Simulation summary

[rev-vdW-DF2] the reaction Ru(Me-amd)2(CO)2* + O* → Ru(Me-amd)2(CO)* + CO2* on Ru(10-15), Me-amd: N,N'-dimethylacetamidinate (remark: this method puts whole depositions too far uphill): reaction energy E_rxn, non-interacting separate adsorbates = -0.07 eV
[r2SCAN+rVV10//rev-vdW-DF2] reaction MoCp2* → Mo(cyclo[CCHCHCHCH])(Cp)* + H* on Mo(321) (remark: this method puts whole depositions too far uphill): reaction energy E_rxn, non-interacting separate adsorbates = -0.56 eV